First-principles data

## K2YBiS4 [P2/m], neutral Y interstitial, 32-atom cell, from the pure elements
HSE06 results
remark: doubtful: it includes the strain energy of another functional's geometry
formation energy: -0.69 eV

## chalcopyrite silver indium diselenide, Ir dopant on an Ag site (Ir_Ag), site fraction 1/8
r2SCAN+D3(BJ) results
substitution energy: 2.72 eV

## Zn2SnSiAs4 [I-42m], (100) surface, 8.5 Å film
r2SCAN results
electron affinity: 4.84 eV

## SrCa₃Cu₄(112̄0) surface [P3m1], film thickness 10.4 Å
HSE06 results
work function: 2.91 eV

## BaAuO₂ [C2/m]
r2SCAN+D3(BJ)-ATM results
computed band gap: 0.00 eV

## LiCaAs(100) surface [P4/nmm], film thickness 10.5 Å
HSE06 results
electron affinity: 1.84 eV

## YAu3 [Pmmn], (001) surface, 5.1 Å film
MVS results
work function: 4.04 eV

## Ca₄AuGa₃ [Pmm2], In dopant on an Au site (In_Au), site fraction 1/4
SevenNet-l3i5 (machine-learned potential) results
remark: doubtful: it relaxed to a cell whose proportions differ from the given one's by over 8%
substitution energy: 0.86 eV

## Cd₃HgZn₃Te₇ [R3m], Al dopant on a Zn site (Al_Zn) (site 1 of 3), site fraction 1/9
HSE06 results
remark: doubtful: it includes the strain energy of another functional's geometry
substitution energy: 1.33 eV

## ScBiO₃(100) surface [Pnma], film thickness 8.8 Å
mBEEF results
ionization potential: 5.83 eV

## HfMn₆Sn₆(101̄1) surface [P6/mmm], film thickness 8.2 Å
PBEsol results
work function: 4.40 eV

## Fe₄Co₄Ni₅(100) surface [I4/m], film thickness 4.5 Å
r2SCAN results
density of states within about 0.2 eV of the Fermi level: 0.656 states/eV per atom
spin polarisation near the Fermi level: -57.03 %
largest spin moment on one atom: 3.339 μB

## Ag₂Cu₅(101) surface [I4/mmm], film thickness 8.2 Å
r2SCAN results
mean distance to the nearest neighbour: 2.484 Å
distance between the film's outermost nuclei: 7.397 Å
shortest distance between two atoms: 2.382 Å

## BaAu4As2 [C2/m], (010) surface, 13.2 Å film
HSE06 results
computed band gap: 0.17 eV

## Al₅P₃Sb₂ [Imm2], neutral missing P atom (v_P) (site 1 of 2), 50-atom supercell
HSE06 results
computed widest gap near the Fermi level: 0.826 eV
computed gap between filled and empty levels: 0.000 eV

## NbV5Mo2 [I4/mmm], neutral Nb vacancy, 32-atom cell
HSE06 results
density of states within about 0.4 eV of the Fermi level: 0.981 states/eV per atom